DFT results

Q: What does r²SCAN give for an In atom (neighbours O at 2.06, 2.10, 2.16 and 2.20 Å; H at 1.92 Å; nearest metal Zn at 2.93 Å; 1.92 Å from the defect) at an O vacancy holding one H (charge +1; as H on metal; the missing O was bonded to 3 In and 1 Zn; nearest metals In at 2.1 Å, Zn at 2.4 Å, In at 2.6 Å, In at 2.7 Å and In at 3.0 Å) in a-InZnO (In:Zn = 2:1) (remark: such values missed their lab check, which had only other elements; a learned potential made the glass; includes a lasting rearrangement of the glass)?
A: The C_Q(¹¹⁵In) is -179 MHz and the asymmetry ηQ of the quadrupole coupling tensor is 0.79.